Computed values

transition-state theory on r2SCAN+rVV10 predicts that the reaction H(g) + Cl* → HCl(g) (abstraction by a radical) at a surface Si atom on Cl-terminated Si(001)-(2×1) under −3.0% in-plane strain (periodic surface cell, 2.22 nm²) (remark: this method missed its lab check on barriers) has a log10(rate/s⁻¹) per free site from the gas at 1 Torr, 400 °C of 4.5, a log10(rate/s⁻¹) per free site from the gas at 1 Torr, 600 °C of 4.9, a log10(rate/s⁻¹) per free site from the gas at 1 Torr, 800 °C of 5.2 and a log10(rate/s⁻¹) per free site from the gas at 1 Torr, 1000 °C of 5.3.

transition-state theory on r2SCAN+rVV10 predicts that the etch step (*Ge)2(*GeH)GeH + HBr(g) → (*Ge)2(*GeH)GeBr + H2(g) (HBr replacing H) on Ge(100)-(2×1), with one H on each dimer atom (1.28 nm² cell) (remark: this method missed its lab check on barriers; a lower path may exist) has a log10(r/s⁻¹) for barrier crossing per vacant site from the gas at 1 Torr and 25 °C of -11.5, a log10(r/s⁻¹) for barrier crossing per vacant site from the gas at 1 Torr and 250 °C of -5.1, a log10(r/s⁻¹) for barrier crossing per vacant site from the gas at 1 Torr and 600 °C of -1.5, a log₁₀[k(25 °C)/s⁻¹] for reaction from the adsorbed complex of -5.1 and a log₁₀[k(250 °C)/s⁻¹] for reaction from the adsorbed complex of 2.6.

transition-state theory on rev-vdW-DF2//r2SCAN+rVV10 gives the etch step F2(g) → F (on a further Si) + F (on its neighbour Ge and a further Si), with the surface's Ge-Si parted (the first reaction of F2 near the Ge-Ge back bond of (*Ge)GeF3; once the site has reacted with 2 F2) on Si0.5Ge0.5(100)-(2×1) slab with every dimer atom bonded to a single F (1.22 nm^2 surface supercell) (remark: r2SCAN+rVV10 missed its lab check on barriers; another bond may react more easily; one random arrangement of the alloy; the saddle may be that of another motion) a log10(rate/s⁻¹) per free site, from the gas at 1 Torr and 25 °C of 3.5, a log10(rate/s⁻¹) per free site, from the gas at 1 Torr and 250 °C of 3.4 and a log10(rate/s⁻¹) per free site, from the gas at 1 Torr and 600 °C of 3.5.

transition-state theory on HSE06-D3(BJ)//r2SCAN+rVV10 gives the reaction SiCl4(g) → SiCl3* + Cl* (dissociative adsorption; SiCl3 goes to the C atom and Cl to the Si atom) at an atom of a step's edge and the lower terrace's nearest (bare C and bare Si) on bilayer-stepped 4H-SiC(0001), otherwise H-saturated (periodic surface cell, 2.62 nm²) (remark: r2SCAN+rVV10 missed its lab check on barriers) a log10(rate/s⁻¹) per free site from the gas at 1 Torr, 1100 °C of 3.3, a log10(rate/s⁻¹) per free site from the gas at 1 Torr, 1350 °C of 3.1 and a log10(rate/s⁻¹) per free site from the gas at 1 Torr, 1600 °C of 2.9.